Within r2SCAN, the V₆SiC₄(130) surface (#63) is found to have a surface energy of 1.75 J/m2.
the HfNb₅C₆(101̄) surface (#12) was studied in r2SCAN, where its surface energy equals 1.64 J/m2.
Within r2SCAN, the (107) surface of Ca3Ni4Ge4 (Immm) (no spin) is found to have a surface energy of 1.03 J/m2.
the Pd₂CuGa₆(101̄0) surface (#164) was studied in r2SCAN, where its surface energy equals 1.05 J/m2.
the Cs₂GeTe₃O₁₂(101̄4) surface (#166) was studied in r2SCAN (remark: may be polar), where its surface energy equals 1.26 J/m2.
The (100) surface of MgAl2S4 (Fd-3m) was studied in r2SCAN, where its surface energy equals 0.52 J/m2.
Within r2SCAN, the FeCo₆Ga₃(100) surface (#11) is found to have a surface energy of 1.95 J/m2.
the YPt₂Sn(101̄1) surface (#194) was studied in r2SCAN, where its surface energy equals 1.41 J/m2.
Within r2SCAN, the Ca₃Cu₂Al₇(011̄2) surface (#166) is found to have a surface energy of 1.07 J/m2.
Within r2SCAN, the ZrTi₂S(120) surface (#86) is found to have a surface energy of 1.68 J/m2.
Within r2SCAN, the (132) surface of La3InN (Cmcm) is found to have a surface energy of 0.77 J/m2.
Within r²SCAN+rVV10, the (20-1) surface of BiIn3S6 (P21/m) is found to have a surface energy of 0.54 J/m2.
the La₃Ni₄Si₄(013) surface (#71) (nonmagnetic calculation) was studied in PBEsol, where its surface energy equals 1.38 J/m2.
The (10-10) surface of Au2InAlO4 (P-3m1) was studied in r2SCAN, where its surface energy equals 0.59 J/m2.
the Sc₂Au(100) surface (#62) was studied in r2SCAN, where its surface energy equals 1.47 J/m2.
Within PBEsol, the baddeleyite-type tantalum oxide nitride(100) surface is found to have a surface energy of 1.41 J/m2.